{"formula": "Ca3 Cd3 Pt2 Rh1", "sg": "P-62m", "xc": "r²SCAN", "magnetic moment [Bohr magnetons per atom]": 0.00}
{"formula": "β1-K2ThF6", "xc": "r²SCAN", "magnetic moment [Bohr magnetons per atom]": 0.00}
{"formula": "I2 Pb1", "sg": "Pca21", "xc": "r²SCAN+rVV10", "magnetic moment [Bohr magnetons per atom]": 0.00}
{"formula": "La1 Na1 O2", "sg": "R-3m", "xc": "r²SCAN+rVV10", "magnetic moment [Bohr magnetons per atom]": 0.00}
{"formula": "delafossite CuGaO2", "xc": "HSE", "magnetic moment [Bohr magnetons per atom]": 0.00}
{"formula": "Ba1 H1 P1 Pt1", "sg": "P213", "xc": "r²SCAN", "magnetic moment [Bohr magnetons per atom]": 0.00}
{"formula": "S2 Ta1", "sg": "P3m1", "xc": "r²SCAN+rVV10", "magnetic moment [Bohr magnetons per atom]": 0.00}
{"formula": "O2 Se1", "sg": "P212121", "xc": "r²SCAN", "magnetic moment [Bohr magnetons per atom]": 0.00}
{"formula": "PdPtI8", "sg": "Pmmm", "xc": "rev-vdW-DF2", "magnetic moment [Bohr magnetons per atom]": 0.00}
{"formula": "Li2Sb", "sg": "Pmmn", "xc": "GGA-PBEsol", "magnetic moment [Bohr magnetons per atom]": 0.00}
{"formula": "In1 Li1 S2 Zn1", "sg": "R3m", "xc": "r²SCAN", "magnetic moment [Bohr magnetons per atom]": 0.00}
{"formula": "Br1 Cl1 Pd1", "sg": "P3m1", "xc": "rev-vdW-DF2", "magnetic moment [Bohr magnetons per atom]": 0.00}
{"formula": "K2TiGeSe4", "sg": "I-42m", "xc": "r²SCAN+rVV10", "magnetic moment [Bohr magnetons per atom]": 0.00}
{"formula": "ThSi2-type BaGe2", "xc": "r²SCAN", "magnetic moment [Bohr magnetons per atom]": 0.00}
{"formula": "As1 Nb1 V1", "sg": "Pnma", "xc": "r²SCAN", "magnetic moment [Bohr magnetons per atom]": 0.00}
{"formula": "As1 H3 O3", "sg": "R-3", "xc": "r²SCAN+rVV10", "magnetic moment [Bohr magnetons per atom]": 0.00}
{"formula": "Al11 Os2 W2", "sg": "P-1", "xc": "r²SCAN", "magnetic moment [Bohr magnetons per atom]": 0.00}
{"formula": "TlAlTiO4", "sg": "Imm2", "xc": "r²SCAN", "magnetic moment [Bohr magnetons per atom]": 0.00}
{"formula": "LiCuO2", "sg": "C2/m", "xc": "r²SCAN", "magnetic moment [Bohr magnetons per atom]": 0.00}
{"formula": "I2 Nb1 O1", "sg": "C2", "xc": "rev-vdW-DF2", "magnetic moment [Bohr magnetons per atom]": 0.00}
{"formula": "Ba1 Cd1 La2 O5", "sg": "I4/mcm", "xc": "r²SCAN", "magnetic moment [Bohr magnetons per atom]": 0.00}
{"formula": "rutile-type PdF2", "xc": "r²SCAN+rVV10", "magnetic moment [Bohr magnetons per atom]": 0.00}
{"formula": "Bi2 Ti1", "sg": "Fddd", "xc": "r²SCAN", "magnetic moment [Bohr magnetons per atom]": 0.00}
{"formula": "Ca1 Ga1 N1", "sg": "P4/nmm", "xc": "r²SCAN+rVV10", "magnetic moment [Bohr magnetons per atom]": 0.00}
{"formula": "Cu1 Mg2", "sg": "Fddd", "xc": "r²SCAN", "magnetic moment [Bohr magnetons per atom]": 0.00}
{"formula": "2H-LiNbSe2", "xc": "HSE", "magnetic moment [Bohr magnetons per atom]": 0.00}
{"formula": "Ac1 Au2 Cs1 Hg2", "sg": "P-3m1", "xc": "r²SCAN", "magnetic moment [Bohr magnetons per atom]": 0.00}
{"formula": "Ga1 Li2 Pd1", "sg": "F-43m", "xc": "GGA-PBEsol", "magnetic moment [Bohr magnetons per atom]": 0.00}
{"formula": "O5 V2", "sg": "Pmna", "xc": "r²SCAN+rVV10", "magnetic moment [Bohr magnetons per atom]": 0.00}
{"formula": "Cl2 K4 S3", "sg": "Pnma", "xc": "r²SCAN+rVV10", "magnetic moment [Bohr magnetons per atom]": 0.00}
{"formula": "Ba1 Sn4", "sg": "P6/mmm", "xc": "r²SCAN", "magnetic moment [Bohr magnetons per atom]": 0.00}
{"formula": "Cl1 Ga1", "sg": "Cmcm", "xc": "r²SCAN+D4", "magnetic moment [Bohr magnetons per atom]": 0.00}